Calculated properties

SrAl$_{2}$Te$_{4}$ in I422, on the lattice of BaAl2Te4; PBEsol; elastic stiffness c33 61.62 GPa; elastic stiffness c44 15.70 GPa; Poisson's ratio (Hill) 0.235; longitudinal sound speed in the polycrystalline material 2.852 km s⁻¹; transverse acoustic velocity v$_{T}$ in polycrystalline form 1.679 km s⁻¹; elastic Debye temperature θ$_{D}$ 171.0 K